Compound; Space group; System; Theory; Remark; Result
single P_Al defect 4.0 Å beneath the Al-terminated Al3Ta(110) surface; -; -; r²SCAN+rVV10 on rescaled rev-vdW-DF2 geometries; the same calculation in rev-vdW-DF2 missed its lab check on pure metals; reaction energy of P-for-Al substitution by PH3 gas, with 3/2 H2(g) and solid Al as by-products 0.41 eV
two-atom system of uncharged Zr and Te in free space; -; lowest state found, referenced to the free atoms; scalar-relativistic PBE0; not checked against measurements; "interaction energy at a separation of 1.4 Å 53.31 eV; interaction energy at a separation of 1.5 Å 35.73 eV; interaction energy at a separation of 1.6 Å 23.65 eV; interaction energy at a separation of 1.8 Å 8.254 eV; interaction energy at a separation of 2 Å 0.623 eV; interaction energy at a separation of 2.2 Å -2.834 eV"
amorphous InGaZnO_x (In/Ga/Zn molar ratio 2/3/1); -; "Ga atom (neighbours O at 1.80, 1.86, 1.89, 1.90 and 2.17 Å; nearest metal Zn at 2.84 Å; 2.58 Å from the defect) at interstitial H (charge 0; as H on metal; nearest metals Zn at 1.8 Å, Ga at 2.6 Å, Ga at 2.7 Å, Ga at 2.9 Å and Zn at 3.1 Å)"; r²SCAN; "a learned potential made the glass; this method's Ga and In couplings were 30 to 70% too small in two measured radicals; the isotropic part lacks core polarization; this form is never the stable one in HSE06"; "⁶⁹Ga isotropic hyperfine coupling constant -27.3 MHz; ⁶⁹Ga principal hyperfine coupling (smallest in magnitude) -26.5 MHz; principal value of A(⁶⁹Ga) with the second-largest magnitude -27.5 MHz; ⁶⁹Ga hyperfine principal value (largest in magnitude) -27.9 MHz"
reaction Al(N(CH3)2)2(CH3)* → Al(N(CH3)2)2* + CH3* on Al-terminated Al3Ti(110); -; -; harmonic transition-state theory on optB88-vdW//rev-vdW-DF2; the same calculation in rev-vdW-DF2 missed its lab check on barriers; "log10(kf/s⁻¹) at 200 °C 5.7; log10(kf/s⁻¹) at 300 °C 7.1; log10(kf/s⁻¹) at 400 °C 8.1; log10 of the site-normalized backward rate constant in s⁻¹ at unit coverages, 300 °C 8.5; log10 of the reaction probability per incident gas molecule at 300 °C 0.0"
subsurface interstitial N under the Si-terminated MnP-type RhSi(011) surface; -; axes b < a < c, 1.3 N atoms/nm², most stable site up to 2.15 Å deep; rev-vdW-DF2; this method missed its lab check on pure metals; "N absorption energy E_abs referenced to gas-phase NH3 − 3/2 H2 (negative values are exothermic) 2.52 eV; energy relative to adsorbed N 1.04 eV"
Si0.5Ge0.5(100)-(2×1), with one H on each dimer atom; -; "etch step (*Ge)(*Si)SiF2 + HF(g) → (*Si)SiF3 + *GeH (HF breaking the Si-Ge back bond; once the site has reacted with 1 HF), at a site where one Si atom starts bonded to F at 1.60, F at 1.60, Si at 2.35, Ge at 2.38 Å, 1.22 nm² cell"; transition-state theory on RPBE//r²SCAN+rVV10; "r2SCAN+rVV10 missed its lab check on barriers; one random arrangement of the alloy"; "log10 of the rate in s⁻¹ at which a free site reacts over the barrier with the gas at 1 Torr, 25 °C -21.3; log10 of the rate in s⁻¹ at which a free site reacts over the barrier with the gas at 1 Torr, 250 °C -10.9; log10 of the rate in s⁻¹ at which a free site reacts over the barrier with the gas at 1 Torr, 600 °C -5.3"
gallium(III) nitride; -; Ta-on-Ga substitution (Ta_Ga), q = +2, w/o free-carrier scattering, directional avg.; HSE06 (partly with r²SCAN force constants) + T-matrix and Boltzmann transport; "the same calculation in r2SCAN missed its lab check on dopants that give free carriers; the defect's scattering is probably a little low; from a small supercell, whose images affect the defect strongly"; "κL at room temperature with 1 × 10¹⁷ defects/cm³ 238 W/(m K); lattice thermal conductivity at room temperature for a defect concentration of 1 × 10¹⁸ cm⁻³ 233 W/(m K); lattice heat conductivity for 1 × 10¹⁹ defects per cubic centimeter at room temperature 197 W/(m K); 300 K lattice thermal conductivity at a defect density of 1E20 cm-3 102 W/(m K); κ_lat(300 K) at a defect concentration of 1×10²¹ cm⁻³ 35.1 W/(m K)"
the aqueous oxidation of the Ge-H bond of Ge(SiH3)F2-H (a cluster model of SiGe) by peracetic acid; -; 3 further explicit waters, etchant at 1 mol/L, multistep oxidation; ωB97M-V/SMD//B3LYP-D4; "this method missed its lab check; probably too high, as this functional overestimates saddles with a long O-O bond"; electronic energy of the second transition state relative to the separated reactants (H-O forms, Ge-H breaks, O-O breaks and H transfer) 79.0 kJ/mol
carbon; #227; substitutional Al next to a vacancy (Al_C–v_C), minimum-energy configuration at every charge state; DD-r²SCAN; -; "(2-/-) CTL above the VBM 2.97 eV; pressure coefficient of the (-1/-2) transition level relative to the valence band maximum 1 meV/GPa; rate of change with pressure of EC − ET for the (-1/-2) level 5 meV/GPa"
bare Ru(0001); -; "Ru atom (in C8H8O2Ru; bonded to 6 C, and to 2 Ru of the surface) of reacted tricarbonyl(1,3-cyclohexadiene)ruthenium (split into C8H8O2Ru (on Ru) and CO (on Ru)), coverage 0.99 per nm²"; r²SCAN ΔSCF on r²SCAN+rVV10 geometries; "its lab check passed, but had no case like this; other products may be lower; less sure for a transition metal in a compound"; "Ru 3d5/2 XPS peak position on a Fermi-referenced binding-energy scale calibrated with one measured line 280.12 eV; binding energy offset of the ruthenium 3d5/2 photoemission peak from the substrate's own peak 0.13 eV; Ru 3d5/2 BE shift from the substrate line (initial-state part only) -0.21 eV; final-state term of ΔEB(Ru 3d5/2) relative to the substrate peak 0.34 eV"
(N, H) co-doped rutile TiO2 (1 O-site N and 1 interstitial H in 8 f.u.); -; most stable configuration found, cell and ions fully relaxed, Cm symmetry, ideal rutile axes (a ≤ b); r²SCAN+rVV10; "this method missed its lab check; undoped rutile TiO2 comes out much too soft"; "a-axis soft-mode frequency 63 1/cm; soft-mode frequency along the b axis 63 1/cm; soft-mode wavenumber along c 30 1/cm; relative contribution of the soft mode to the lattice dielectric constant along a 0.30; fraction of the b-axis ionic permittivity due to the soft mode 0.19; soft-mode fraction of the ionic dielectric tensor component ε_ion,cc 0.12"
AlN(10-10), with one NH2 on each top Al and one H on each top N; -; "N atom (in C9H24HfN3; bonded to 2 C and Hf; one of 3 alike) of the adsorbed product of the step N-H* + Hf(NEtMe)4 → N-Hf(NEtMe)3* + HNEtMe, coverage 1.08 per nm²"; HSE06 ΔSCF on r²SCAN+rVV10 geometries; "its lab check passed, but had no case like this; the product may have lower forms"; "N 1s binding energy (referenced to the vacuum level of the adsorbate-free surface, calibrated to one measured line) 401.24 eV; binding energy offset of the nitrogen 1s photoemission peak from the substrate's own peak 0.31 eV"
MgO; Fm-3m; interstitial Cu, in the lowest form on its migration path; r²SCAN; not checked against measurements; triply degenerate eigenvalue of the elastic dipole tensor (q = +1, EF = Ev, > 0 for dilatation of the crystal) 21.6 eV
gaseous Ru(CO)(N2); -; name: carbonyl(dinitrogen)ruthenium; binary-encounter-Bethe (BEB) theory on Hartree-Fock orbitals with an ωB97M-V threshold; "not checked against measurements; Hartree-Fock's electronic state may differ from DFT's"; "⟨σ_ion v⟩ for Maxwellian electrons at kT_e = 2 eV 7e-16 m³/s; ⟨σ_ion v⟩ for Maxwellian electrons at kT_e = 3 eV 4e-15 m³/s; ⟨σ_ion v⟩ for Maxwellian electrons at kT_e = 5 eV 2e-14 m³/s; ⟨σ_ion v⟩ for Maxwellian electrons at kT_e = 10 eV 8.5e-14 m³/s"
amorphous InGaZnO4 of low density (5.53 g/cm³); -; "H atom (neighbours Ga at 1.65 Å (which has 3 O), In at 2.27 Å (5 O); nearest O at 2.57 and 2.78 Å) at an O vacancy holding one H (charge +1; as H on metal; the missing O was bonded to 2 In, 1 Ga and 1 Zn; nearest metals Ga at 1.8 Å, In at 2.2 Å, In at 2.6 Å, Zn at 3.6 Å and Zn at 3.7 Å)"; HSE06 on r²SCAN geometries; "such values missed their lab check, which had only other elements; a learned potential made the glass; includes a lasting rearrangement of the glass"; "electric quadrupole coupling constant C_Q of the ²H nucleus 0.051 MHz; electric field gradient asymmetry parameter 0.23"
N adsorbed on Ta(110); -; N areal density 1.6 nm⁻², minimum-energy site; rev-vdW-DF2; -; "maximum host-atom displacement 0.36 Å; lattice distortion energy of the host 0.60 eV"
bare (111) face of copper; -; "reaction Hf(NEtMe)4 → C12H31HfN4* + H* (by C-H scission; Hf(NEtMe)4 = tetrakis(ethylmethylamido)hafnium) at a full inhibitor layer of ethanol (bound by EtOH → C2H5O* + ½ H2; 4.7 per nm²), supercell area 1.48 nm², p_gas = 10 Pa"; transition-state theory on optB88-vdW//r²SCAN+rVV10; "not checked against measurements; an unconfirmed saddle; the inhibitors move aside, over an unknown barrier; with estimated vibrations"; decadic logarithm of the rate coefficient in s⁻¹ for reaction out of the adsorbed state at 250 °C -3.4
CHC/θ-CuAl2(001) (Al-terminated); -; -; RPBE//rev-vdW-DF2; "the same calculation in rev-vdW-DF2 missed its lab check; the surface itself rearranges"; formation energy relative to CH4(g) and H2(g) 3.73 eV
rutile TiO2 supercell (8 formula units) with 2 Sc substituting for Ti and 2 F for O; -; minimum-energy configuration among those tried, relaxed to σ = 0, SG P1, ideal rutile axes a ≤ b, one domain, 0 K, constant strain; LDA; "the same calculation in r2SCAN+rVV10 missed its lab check; the cell is polar, so this may be a frozen ferroelectric's response; undoped rutile TiO2 comes out much too soft"; "minimum eigenvalue of the total (electronic + ionic) dielectric tensor 44.1; median eigenvalue of the static permittivity tensor εs 65.5; max. principal static k-value 66.2"
amorphous InGaZnO_x (In/Ga/Zn molar ratio 1/2/1); -; "O vacancy (charge +1; the missing O was bonded to 1 In, 2 Ga and 1 Zn; nearest metals Ga at 1.8 Å, In at 1.9 Å, Ga at 2.5 Å, Zn at 2.6 Å and Ga at 3.8 Å)"; HSE06 on r²SCAN geometries; "not checked against measurements; a learned potential made the glass; this form is never the stable one in HSE06"; "overall ESR hyperfine broadening from In, Ga and H nuclei (standard deviation σ) 123.9 mT; standard deviation of the full EPR spectrum due to In, Ga and H hyperfine splittings excluding the largest-contributing nucleus 60.9 mT; PR_spin (fraction of cell, ≈170 atoms) 0.045"
amorphous In-Ga-Zn oxide (In:Ga:Zn = 2:1:1); -; "In atom (neighbours O at 2.02, 2.13, 2.16, 2.18 and 2.20 Å; H at 2.09 Å; nearest metal Zn at 2.88 Å; 2.09 Å from the defect) at an O vacancy holding two H (charge +1; as two H on metals; the missing O was bonded to 1 In, 1 Ga and 1 Zn; nearest metals Zn at 1.7 Å, Ga at 2.0 Å, In at 2.3 Å, Ga at 2.8 Å and Zn at 3.6 Å)"; HSE06 on r²SCAN geometries; "a learned potential made the glass; the structure isn't a minimum in HSE06; this form is never the stable one in HSE06"; "local s spin magnetization inside the PAW sphere -0.003 electrons; on-site p spin magnetisation within the PAW radius 0.001 electrons; d component of the site-projected spin magnetisation (PAW sphere) 0.008 electrons"
bare (100) face of TiN; -; "(1-ethyl-1,4-cyclohexadiene)(ethylbenzene)ruthenium adsorbed on a full inhibitor layer of butanal (bound by butanal → C4H7O* + ½ H2; 5.6 per nm²), less one molecule per cell,, lateral cell area: 1.78 nm²"; transition-state theory on r²SCAN+rVV10; "not checked against measurements; with estimated vibrations"; "Arrhenius activation energy for molecular desorption (250 °C) 0.64 eV; log₁₀ of the Arrhenius prefactor for desorption of the intact molecule, in s⁻¹, at 250 °C 19.1; 150 °C rate constant for desorption as the intact molecule, as log10(k/s⁻¹) 11.4; 250 °C rate constant for desorption as the intact molecule, as log10(k/s⁻¹) 12.9"
amorphous InGaZnO_x (In/Ga/Zn molar ratio 3/1/2); -; "Zn atom (neighbours O at 1.95, 1.96 and 1.96 Å; nearest metal Ga at 2.89 Å; 1.72 Å from the defect) at an O vacancy holding one H (charge 0; as H on metal; the missing O was bonded to 3 In and 1 Ga; nearest metals Zn at 1.7 Å, Ga at 1.8 Å, In at 2.5 Å, Zn at 2.9 Å and Zn at 3.5 Å)"; LAK on r²SCAN geometries; "a learned potential made the glass; this form is never the stable one in HSE06"; "local s spin magnetization inside the PAW sphere 0.035 electrons; on-site p spin magnetisation within the PAW radius 0.042 electrons; d component of the site-projected spin magnetisation (PAW sphere) 0.009 electrons"
bare W(110); -; "Cl atom (in Cl3W; bonded to W, and to W of the surface) of reacted WCl5 (split into Cl3W (on W) and 2 × Cl (on W)), coverage 0.88 per nm²"; PBEsol ΔSCF on r²SCAN+rVV10 geometries; "its lab check passed, but had no case like this; other products may be lower"; Cl 2p3/2 XPS peak position on a Fermi-referenced binding-energy scale calibrated with one measured line 199.14 eV